Simulation summary

compound; symmetry; system; method; remark; result
amorphous SiO2 with one added Ba atom; -; averaged over the lowest-energy site in each cell; r2SCAN+rVV10 on r2SCAN geometries; "not checked against measurements; a learned potential made the glass; a charge between them is left out, as it didn't stay on the guest"; (2+/0) transition level above the valence band 4.19 eV
non-crystalline Si3N4 with 4.3 surface NH2 and 4.3 surface NH per square nanometer; -; "reaction [C2H2N3]* + Ru(EtCp)2 → EtCp* + [C2H2N3]Ru(EtCp) (Ru(EtCp)2 = bis(ethylcyclopentadienyl)ruthenium) at a full inhibitor layer of 1,2,4-triazole (bound by triazole + NH2* → C2H2N3* + NH3; 3.4 per nm²), less one molecule per cell,, in-plane cell area 1.16 nm², pressure of the gas 10 Pa"; transition-state theory on r2SCAN+rVV10; "not checked against measurements; from a constrained structure, not a true saddle; its edge-sharing tetrahedra may be unusually reactive; one patch of a glass that a learned potential made; the final products' energy is unknown; the slab has a lower form; with estimated vibrations"; "base-10 logarithm of the per-site net rate in s⁻¹ at 150 °C, assuming no competing reactions -55.9; base-10 logarithm of the per-site net rate in s⁻¹ at 250 °C, assuming no competing reactions -45.5; base-10 logarithm of the per-site net rate in s⁻¹ at 350 °C, assuming no competing reactions -38.4"
gaseous EtCp; -; name: ethylcyclopentadienyl radical; binary-encounter-Bethe (BEB) theory on Hartree-Fock orbitals with an ωB97M-V threshold; "not checked against measurements; its ionization threshold is unsure"; incident electron energy at maximum ionization cross section 74 eV
gas-phase reaction AlEt3(C2H4) → AlEt3 + C2H4; -; -; r2SCAN-D4//PBE0-D3(BJ); "this method missed its lab check; a ligand is only loosely held"; DH_298 (bond dissociation enthalpy) 38.1 kJ/mol
the reaction Al(CH3)* → Al* + CH3* on Co(0001); -; -; optB88-vdW//rev-vdW-DF2; the same calculation in rev-vdW-DF2 missed its lab check; energy barrier for the surface reaction from the adsorbed initial state 1.25 eV
the reaction RuCl* → Ru* + Cl* on Al-terminated RuAl(100) precovered with 5.6 CH3 per nm²; -; 1.07 nm² cell; rev-vdW-DF2; this method puts whole depositions too far uphill; ΔE_r (each adsorbed species calculated separately) -0.21 eV
ScNiB4; Pbam; r2SCAN structure, axes c < a < b; HSE06 + Boltzmann transport with a constant relaxation time; "the same calculation in r2SCAN missed its lab check on Hall coefficients for a constant mean free path; the mean Hall coefficient's sign depends on the scattering that is assumed; so anisotropic that a polycrystal's value can lie far from the mean"; "295 K ordinary Hall coeff. (low field, B along a, − for electrons, + for holes) 0.838 ×10⁻¹⁰ m³/C; ordinary R_H at 295 K (H ∥ b, low-field limit, negative if electron-like) 0.125 ×10⁻¹⁰ m³/C; low-field ordinary R_H (295 K, H ∥ c) 5.59 ×10⁻¹⁰ m³/C; orientationally averaged weak-field ordinary Hall coefficient at 295 K 2.18 ×10⁻¹⁰ m³/C"
tantalum nitride; #187; one F atom captured by the Ta monovacancy; RPBE on rescaled r2SCAN geometries; not checked against measurements; "log₁₀ c_v for 50% F trapping at 100 °C (c_v in vacancies per host atom) -47.2; log₁₀ c_v for 50% F trapping at 400 °C (c_v in vacancies per host atom) -26.6; log₁₀ c_v for 50% F trapping at 800 °C (c_v in vacancies per host atom) -17.0"
bare ruthenium(0001); -; "pentakis(dimethylamido)tantalum adsorbed on a full inhibitor layer of bis(dimethylamino)dimethylsilane (bound by SiMe2(NMe2)2 → SiC6H17N2* + ½ H2; 1.9 per nm²), in-plane cell area 1.57 nm², pressure of the gas 10 Pa"; transition-state theory on rev-vdW-DF2//r2SCAN+rVV10; "not checked against measurements; with estimated vibrations"; lg θ_eq for molecular adsorption at 250 °C, with no reactions considered -10.8
amorphous In-Ga-Zn-O (In:Ga:Zn = 4:1:1); -; "In atom (bonded to 5 O; 3.78 Å from the defect) at an O vacancy holding one H (charge +1; as H on metal; the missing O was bonded to 3 In and 1 Ga; nearest metals In at 2.2 Å, In at 2.3 Å, Zn at 2.8 Å, In at 2.8 Å and Ga at 3.3 Å)"; r2SCAN; "such values missed their lab check, which had only other elements; a learned potential made the glass"; "indium-115 quadrupolar coupling C_Q -156 MHz; EFG tensor asymmetry 0.41"
Mo_5/CoSi2(111) (bare, Si-Co-Si-terminated); -; -; r2SCAN+rVV10; "this method missed its lab check; reactions weren't searched for, so a lower one may exist"; relative energy of the surface-bond-cleaving geometry versus the lowest-lying intact geometry -0.42 eV
gaseous SbH2(NEt2); -; -; PBE0-D3(BJ); -; "d_min(Sb-H), central atom to ligand 1.711 Å; longest Sb–H coordination distance at the Sb center 1.726 Å; coordination bond length Sb-N, central atom to ligand 2.036 Å; IAO partial charge of the central Sb atom 0.56 e; net Bader charge on the Sb center 1.19 e"
clean m-HfO2(-111); -; top Hf atom (originally bonded to 6 O) carrying 3 OiPr (the surface has 3 H on its O atoms), surface area of 1.31 nm² per cell; r2SCAN+rVV10; "a state may be metastable; crowded by its periodic images"; "Bader charge of the Hf atom 2.75 e; total net charge on the ligands (Bader) -2.04 e; Hf atom outward displacement 0.54 Å; shortest Hf-surface bond distance, d_min 2.17 Å; number of surface atoms still bonded to the Hf atom 5"
SiO2 on the polar planes of SiC (4H polytype); -; "O atom (bonded to 1 Si at 1.65 Å; 0.0 Å from the defect's centre; 3.3 Å into the amorphous SiO2 from the interface at the Si face (0001) of 4H-SiC) at an O dangling bond (backed by one Si) (charge 0; spin moment 1 μB; 3.3 Å into the amorphous SiO2 from the interface at the Si face (0001) of 4H-SiC) in a stack"; HSE06; one small model of the interface; IAO atomic charge of oxygen in the electronic ground state -0.49 e
gas-phase reaction Ru(PF3)5 → Ru(PF3)4 + PF3; -; -; ωB97M-V//PBE0-D3(BJ); this method missed its lab check; molar enthalpy of reaction at 298 K 178.6 kJ/mol
gaseous Zr(NMe2)(OH)3⁺; -; doublet, cation of: (dimethylamido)trihydroxozirconium; ωB97X-D3(BJ); -; "Zr Hirshfeld charge 0.97 e; Hirshfeld group charge q(NMe₂) 0.47 e; Hirshfeld charge on each OH ligand -0.15 e; Hirshfeld spin density on Zr 0.03; integrated spin density on the dimethylamido moiety (Hirshfeld partitioning) 0.95; spin population of each hydroxido ligand (Hirshfeld) 0.01"
the reaction CH2CHCHC* → CHCHCHC* + H* on Si-terminated ZrSi2(021) (axes c < a < b); -; -; harmonic transition-state theory on optB88-vdW//rev-vdW-DF2; the same calculation in rev-vdW-DF2 missed its lab check on barriers; "log10 of the rate constant of the forward reaction in s⁻¹ at 200 °C 3.4; log10 of the rate constant of the forward reaction in s⁻¹ at 300 °C 5.0; log10 of the rate constant of the forward reaction in s⁻¹ at 400 °C 6.2; log10 of the reverse rate constant in s⁻¹ at 300 °C, per site at unit coverages 4.5"
gas-phase reaction Mg(mmp)2 → Mg(mmp) + mmp; -; mmp: 1-methoxy-2-methyl-2-propoxo; PBE0-D3(BJ); not checked against measurements; "DH_298 (bond dissociation enthalpy) 459.0 kJ/mol; ΔS(298 K, 1 bar) for the reaction 217 J/(mol K)"
polar orthorhombic HfO2 (space group 29) with cation-site Sc at 12.5% and compensating O vacancies on 3.12% of the O sublattice; -; coherently strained (001) film, +2% biaxial, disorder represented by one Hf28Sc4O62 quasirandom cell, single ferroelectric domain, 1-axis long, 3-axis parallel to the fluorite-referenced polarization; r2SCAN+rVV10; not checked against measurements; "33 component of the piezoelectric stress tensor e -1.51 C m⁻²; 31 component of the piezoelectric stress tensor e -2.25 C m⁻²; 32 component of the piezoelectric stress tensor e -1.42 C m⁻²; 15 component of the piezoelectric stress tensor e -0.30 C m⁻²; 24 component of the piezoelectric stress tensor e 0.45 C m⁻²"
clean (110) surface of molybdenum; -; "surface Mo atom (bonded to 10 Mo, and to 3 C of the adsorbate; level with the adsorbate-free surface's top heavy atom) beside intact adsorbed aniline, adsorbate coverage of 0.89 per nm²"; PBEsol ΔSCF on r2SCAN+rVV10 geometries; its lab check passed, but had no case like this; "Mo 3d5/2 binding energy (referenced to the Fermi level, calibrated to one measured line) 227.73 eV; ΔBE(Mo 3d5/2) vs. the substrate peak -0.16 eV"
clean (111) surface of copper; -; "Cl atom (in ClZn; bonded to Zn) of reacted ZnCl2 (split into ClZn (on Cu) and Cl (on Cu)), adsorbate coverage of 1.14 per nm²"; r2SCAN+rVV10; other products may be lower; "chlorine–zinc bond length 2.10 Å; vertical distance above the highest heavy atom of the adsorbate-free surface 4.1 Å"
zinc oxide; -; P(O) center, charge 0, spin 1/2, about C1 symmetry, nucleus: O with 4 Zn at 1.96 to 1.98 Å, 3.3 Å from the atom with the most spin; DD-PBE0 on HSE06 geometries; -; "¹⁷O hyperfine coupling (A_xx + A_yy + A_zz)/3 -10.8 MHz; anisotropic ¹⁷O hyperfine coupling constant b (A∥ = a + 2b) -4.87 MHz; ¹⁷O C_Q -0.78 MHz; Voronoi spin population of the atom 0.029 electrons"
isolated neutral Mo–Ag atom pair; -; state: lowest found, energy reference: free atoms; scalar-relativistic PBE0; not checked against measurements; "pair interaction energy at an interatomic distance of 0.3 Å 11535.9 eV; pair interaction energy at an interatomic distance of 0.35 Å 7934.7 eV; pair interaction energy at an interatomic distance of 0.4 Å 5465.4 eV; pair interaction energy at an interatomic distance of 0.45 Å 3874.7 eV; pair interaction energy at an interatomic distance of 0.5 Å 2843.3 eV; pair interaction energy at an interatomic distance of 0.6 Å 1629.9 eV"
isolated neutral F–W atom pair; -; classical trajectories on the repulsive branch of the lowest potential curve found, F impinging on stationary W, laboratory impact energy; scalar-relativistic r2SCAN; not checked against measurements; "nuclear stopping cross section at 110 eV 54.5 eV Å²; nuclear stopping cross section at 331 eV 102 eV Å²; nuclear stopping cross section at 1103 eV 182 eV Å²; nuclear stopping cross section at 3310 eV 270 eV Å²"
Pca2_1 Hf0.5Zr0.5O2 (001) slab in vacuum (8 cation layers); -; [001] polar axis, layer-by-layer Hf/Zr ordering, in-plane lattice vectors relaxed, as-cut reference areas, adsorbate-free, faces assigned by as-cut polarity; PBEsol on r2SCAN+rVV10 geometries; not checked against measurements; parent-crystal ΔE vs. bulk monoclinic (P21/c) 55.8 meV per cation
Pca2_1 ZrO2 (010) slab in vacuum (4 cation layers); -; polar c axis, bare surfaces; r2SCAN+rVV10; not checked against measurements; "avg. bond length of surface O (CN = 2) 1.99 Å; mean net Bader charge of surface O coordinated to 2 metal atoms -1.23 e; avg. bond length of surface O (CN = 4) 2.23 Å; mean net Bader charge of surface O coordinated to 4 metal atoms -1.37 e"
Ir thermal ALD on Ir(111) with Ir(acac)(CO)2 as the precursor and CH3CH(CH3)OH as the co-reactant; -; doses: 10 Pa for 2 s then 100 Pa for 10 s, with 5 s purges, acac: acetylacetonate; a mean-field microkinetic model on optB88-vdW//rev-vdW-DF2 (worse than guessing on published processes); "this model missed its lab check; the model has no sink for the precursor's carbon, so any that stays limits growth; no growth of Ir, with solid C favoured; that may be false, as this functional puts deposition too far uphill"; "net growth per cycle of iridium at a deposition temperature of 100 °C 0.00 atoms/nm²; net growth per cycle of iridium at a deposition temperature of 200 °C 0.00 atoms/nm²"
elementary step cyclo[CCCH2CHCHCHCH2CH]* → cyclo[CCCH2CHCHCCH2CH]* + H* on the Rh(211) surface; -; -; rev-vdW-DF2; not checked against measurements; ΔE_r (each adsorbed species calculated separately) 0.36 eV
Ni(cyclo[CCHCHCHCH]) adsorbed on Al/Ni-terminated NiAl(110) precovered with 1.8 Ni(Cp) per nm²; -; 1.64 nm² cell; rev-vdW-DF2; this method missed its lab check on clean surfaces; formation energy w.r.t. Ni(s) + CH4(g) + H2(g) 6.30 eV
P42/nmc tetragonal HfO2 containing 3.12% gadolinium and 3.12% niobium on the metal sites; -; stress-free, Hf30GdNbO64 SQS supercell, one configuration; HSE06; not checked against measurements; tr(ε_∞)/3 4.48
reaction Sc(Cp)* → Sc(cyclo[CCHCHCHCH])* + H* on Al/Sc-terminated Al3Sc(111); -; -; RPBE//rev-vdW-DF2; this method puts whole depositions too far uphill; ΔE_r (each adsorbed species calculated separately) 0.51 eV
Ge–Sn bond cleavage in Ge(OH)3-SnH3 (a cluster model of GeSn) by HF2⁻ in aqueous solution; -; microsolvated by 3 extra waters, 1 mol/L etchant, associative route; ωB97M-V/C-PCM//B3LYP-D4; "this method missed its lab check; the change with temperature is unreliable"; log10 of the reaction rate per bond in 1/s from the Eyring equation at 80 °C with 1 M etchant -2.5